Simulation summary

compound & space group & case & method & remark & substitution energy [eV] \\
\hline
chalcopyrite copper indium diselenide & - & antimony incorporated on the selenium sublattice, substituted fraction x = 1/16 & r²SCAN+D3(BJ)-ATM & doubtful: it includes the strain energy of another functional's geometry & 1.53 \\
NiAs-type AlP & P63/mmc & Si substituting for P, 1 in 24 & r²SCAN+D3(BJ) & - & 2.16 \\
CaPdIn$_5$ & P4/mmm, no. 123 & tin incorporated on the indium sublattice (11-fold site), substituted fraction x = 1/20 & GGA-PBEsol & - & 0.10 \\
ZrNi$_2$Si$_2$ & I4/mmm, no. 139 & iridium incorporated on the nickel sublattice, substituted fraction x = 1/10 & HSE & - & -0.40 \\
La$_5$Ga$_2$ & C2/c, no. 15 & indium incorporated on the gallium sublattice, substituted fraction x = 1/8 & r²SCAN & - & -0.01 \\
Al$_8$C$_3$N$_4$ & R$\bar{3}$m, no. 166 & silver incorporated on the aluminum sublattice (next to 3 C), substituted fraction x = 1/24 & GGA-PBEsol & - & 5.09 \\
NaBa$_3$BiO$_6$ & R$\bar{3}$c, no. 167 & nitrogen incorporated on the oxygen sublattice, substituted fraction x = 1/24 & HSE & - & 5.11 \\
PtAgCu$_2$ & P4/mmm, no. 123 & nickel incorporated on the silver sublattice, substituted fraction x = 1/8 & r²SCAN+rVV10 & - & 0.49 \\